First-principles data

r2SCAN+rVV10 run on C8H5ClN2O6 in P-1 finished: formation energy from the elements = -0.24 eV atom⁻¹
r²SCAN run on MgIn2F8 in C2/m finished: shear modulus G = 42.8 GPa, Young modulus = 109 GPa, Poisson's ratio ν = 0.28, ρ_calc = 4.96 g/cm³, bulk modulus B = 69.6 GPa, universal anisotropy = 2.9